With PBE, we obtain for TiWRhCu (P4mm) a density of states within about 0.2 eV of the Fermi level of 0.758 states/eV per atom and a mean Fermi velocity of 2.653 10⁵ m/s. Calculations on Sc3AlN4 (I4/mmm) (+0.5% biaxial strain in the (001) plane) with optB88-vdW yield a hole mass (harmonic mean over directions) of 0.349 m_e.